DFT results

Calculations on BSi₂P (space group I4̄2d, tetragonal) with AM05 yield an atomic volume of 15.1 Å3/atom.
With r²SCAN+D3(BJ)-ATM, we obtain for LiTiZnGa (space group Pmmm, orthorhombic) a ΔE_f of -0.33 eV/atom.
With MACE-MPA-0 (machine-learned potential), we obtain for ordered Ge₀.₈Si₀.₂ (space group R3m, rhombohedral) (remark: without LO-TO splitting) an ω_max(Γ) of 345 cm-1.
With PET-OMat-S (machine-learned potential), we obtain for LiCu₂VS₄ (space group P4̄2m, tetragonal) a ΔE_f of -0.79 eV/atom.
With r2SCAN meta-GGA, we obtain for Ca₃MgO (space group Pm3̄m, cubic) a bulk modulus B of 44 GPa.
Calculations on scheelite-type CaMoO₄ (space group I4₁/a, tetragonal) (+1% biaxial strain parallel to (001)) with r2SCAN meta-GGA yield a strain component in the direction normal to (001) of -0.740 %.
With HSE06+D3, we obtain for ordered Hf₀.₅Zr₀.₅SSe (space group Cm, monoclinic) (+3% strain along [010], no Poisson relaxation) a calculated band-gap energy of 1.44 eV.
With DFT (PBEsol), we obtain for Cs₂AuI (space group Fm3̄m, cubic) a bulk modulus B of 13 GPa.
With HISS+SOC, we obtain for LaScNi₂Al₄ (space group Amm2, orthorhombic) a density of states N(E) averaged over approximately E_F ± 0.2 eV of 0.448 states/eV per atom.
Calculations on LaFClI (space group R3m, rhombohedral) (+0.75% biaxial strain parallel to (0001)) with PET-MAD-S 1.6+D3(BJ) (machine-learned potential) yield a strain energy E_s of 1.263 meV atom⁻¹ and an average in-plane normal stress (+ tensile, − compressive) of 0.948 GPa.
With SevenNet-l3i5+D3(BJ) (machine-learned potential), we obtain for Rb₃Ag₂I₅ (space group Immm, orthorhombic) a bulk modulus B of 16 GPa.
With PET-MAD-S 1.6 (machine-learned potential), we obtain for Cd₃Be₃Se₅Te (space group P3m1, trigonal) a bulk modulus B of 54 GPa.